LAK on r²SCAN geometries gives an O atom (bonded to 1 In, 1 Ga and 2 Zn at 1.89 to 2.35 Å) in amorphous phase of InGaZnO4 (270 K/ps quench) (quenched structure 2, no defects) (remark: such values missed their lab check; a learned potential made the glass) a quadrupole coupling C_Q of ¹⁷O of 3.30 MHz.